Computed values

[rMS-RPBEl] cubic V2Hf, at the lattice parameters of TaV2: density of states within about 0.2 eV of the Fermi energy = 1.785 states/eV per atom